DFT results

| formula | space group | system | functional | computed abs(E_g(G0W0) − 0.95 eV) [eV] |
|---|---|---|---|---|
| GeTe | Pmn21 | start: r²SCAN | derived from G₀W₀@r2SCAN | 0.37 |